First-principles data

formula; symmetry; case; theory; remark; result
AlCr2Ti2C3 MAX phase; -; -; HSE06; doubtful; energy of formation -0.5 eV/atom
ordered Zr0.5Ti0.5AsTe; Imm2; (100) facet, d_slab = 5.4 Å; PBEsol; -; "mean distance to the nearest neighbour 2.657 Å; distance between the film's outermost nuclei 4.620 Å; shortest distance between two atoms 2.444 Å"
intermetallic ZrTiSn; P4/nmm; -; PET-OMAD-S (machine-learned potential); -; lowest optical phonon at the zone centre (negative if imaginary) 85.71 cm⁻¹
WMoSeTe3; P-6m2; Nb substituting for W (next to 6 Te), 1 in 6; HSE06; doubtful: it includes the strain energy of another functional's geometry; substitution energy -1.1 eV
intermetallic Mg4La2AuAg; Amm2; (110) facet, d_slab = 8.0 Å; r2SCAN; -; theoretical band gap 0.0 eV
AlSn4; -; (001) film, about 13 Å thick, with In for the outermost Sn; HSE06; -; work function 3.9 eV
tantalum sulfide Ta2S3; P2_1/m; (110) facet, d_slab = 8.6 Å; r2SCAN; -; theoretical smallest direct gap 0.334 eV
intermetallic Pt12GaSn3; P4/mmm; -; r2SCAN; -; "lattice constant a 4.001 Å; lattice constant c 15.95 Å"
iron cobalt nickel boride Fe2Co3Ni3B4; Amm2; -; PBEsol; -; "density 8.256 g/cm³; mean distance to the nearest neighbour 2.087 Å; lattice constant a 7.022 Å; lattice constant b 4.179 Å; lattice constant c 6.961 Å; mean distance from Co to its 15 nearest neighbours 2.442 Å"
lead tin sulfide PbSn4S5; I4; (100) facet, d_slab = 13.7 Å; LDA; doubtful: it includes the strain energy of another functional's geometry; surface energy 0.4 J/m2
scandium copper selenide ScCuSe2; P3m1; -; PBEsol; -; volume 20 Å³/atom
Y6AsBi3Sb2; C2; -; TM; doubtful: it includes the strain energy of another functional's geometry; energy of mixing from Y6AsSb5 and Y6AsBi5 in the C2/m structure 0.826 meV/atom
intermetallic La3Rh2In3; P31m; neutral indium on the rhodium site (In_{Rh}), 24-atom cell, μ_i = μ_i(pure element); HSE06; doubtful: it includes the strain energy of another functional's geometry; defect formation energy 0.9 eV
SrRbCl2Br; P4/mbm; -; HSE06; -; volume 36 Å³/atom
ordered CdS0.2Se0.2Te0.6; R3m; (11-20) facet, d_slab = 6.7 Å; PBEsol; -; surface energy 0.3 J/m2
Sc2Ge3Te6; Cm; selenium-for-tellurium substitution (Se_{Te}) (site 3 of 6), site fraction 1/18; N12; -; density of states within about 0.4 eV of the Fermi level 0.240 states/eV per atom